Formula & System & Theory & Remark & Result \\
\hline
4H-carborundum & pair made of C-site S and a N interstitial, 4H polytype, charge +1, C1 symmetry & RPBE at r2SCAN's lattice & - & bond length N-C (at the defect) 1.428 Å \\
hydroxyl-terminated monoclinic HfO$_{2}$ ($\bar{1}$11) (terminal OH: 2.3 nm⁻², bridging OH: 2.3 nm⁻², H$_{2}$O: 2.3 nm⁻²) & N atom (in C6H19HfN3; bonded to 2 C and Hf) of reacted Hf(NMe2)4 (split into C6H19HfN3 (with H from the slab, on Hf and O) and C2H7N (with H from the slab, with no bond to the surface)), coverage 0.76 per nm² & r2SCAN+rVV10 & other products may be lower & bond length N-C 1.45 Å; bond length N-Hf 2.06 Å; height above the adsorbate-free surface's top heavy atom 1.6 Å \\
β-Si$_{3}$N$_{4}$(0001) surface with 6.0 NH$_{2}$ and 6.0 NH groups per nm² & N atom (in a molecule with no bond to the surface; bonded to 2 C and Si; accepting an H bond from N; one of 2 alike) of intact adsorbed SiH2(NEt2)2, coverage 0.67 per nm² & r2SCAN+rVV10 & - & bond length N-C 1.46 Å; bond length N-Si 1.72 Å; hydrogen-bond length from H to its acceptor (accepted from N) 2.35 Å; height above the adsorbate-free surface's top heavy atom 3.1 Å \\
amorphous SiO$_{2}$ surface with F at an areal density of 4.1 atoms/nm² & N atom (bonded to 2 C and Hf, and to Si of the surface) of intact adsorbed HfCp(NMe2)3, coverage 0.69 per nm² & r2SCAN+rVV10 & one small patch, and a learned potential made the glass; the surface is metastable, as it has a lower form & bond length N-C 1.49 Å; bond length N-Hf 2.37 Å; bond length N-Si (to the surface) 1.86 Å; height above the adsorbate-free surface's top heavy atom 0.6 Å \\
bare monoclinic ZrO2(-111) & N atom (bonded to 2 C and Si) of intact adsorbed SiH2(NEt2)2, coverage 0.75 per nm² & r2SCAN+rVV10 & - & bond length N-C 1.46 Å; bond length N-Si 1.73 Å; height above the adsorbate-free surface's top heavy atom 2.4 Å \\
hydroxylated α-Al2O3(0001), with 15.3 bridging OH per nm² & N atom (in C10H24N3W; bonded to C and W; accepting an H bond from O; one of 2 alike) of the adsorbed product of the step O-H* + W(NtBu)2(NMe2)2 → O-W(NtBu)2(NMe2)* + HNMe2, coverage 0.73 per nm² & r2SCAN+rVV10 & the product may have lower forms & bond length N-C 1.44 Å; bond length N-W 1.78 Å; hydrogen-bond length from H to its acceptor (accepted from O) 1.99 Å; height above the adsorbate-free surface's top heavy atom 2.4 Å \\
clean (110) surface of tungsten & N atom (bonded to 2 C and Hf; one of 2 alike) of intact adsorbed HfCp(NMe2)3, coverage 0.88 per nm² & r2SCAN+rVV10 & partly dissociated, with a bond stretched by over 18% & bond length N-C 1.45 Å; bond length N-Hf 2.06 Å; height above the adsorbate-free surface's top heavy atom 3.8 Å \\
adsorbate-free (111) surface of CoSi$_{2}$ with Si/Co/Si as its top three atomic layers & N atom (bonded to 2 C and Al) of intact adsorbed Al(NMe2)3, coverage 0.91 per nm² & r2SCAN+rVV10 & - & bond length N-C 1.44 Å; bond length N-Al 1.81 Å; height above the adsorbate-free surface's top heavy atom 3.3 Å \\